r²SCAN gives an O atom (bonded to 2 In and 1 Zn; 3.31 Å from the defect) at an O vacancy (charge 0; the missing O was bonded to 2 In and 1 Ga; nearest metals In at 1.4 Å, Ga at 1.7 Å, In at 2.2 Å, Ga at 3.7 Å and Ga at 3.7 Å) in amorphous InGaZnO4 (remark: such values missed their lab check; a learned potential made the glass) an electric quadrupole coupling constant C_Q of the O-17 nucleus of 4.95 MHz and an asymmetry parameter η of the electric field gradient tensor of 0.33.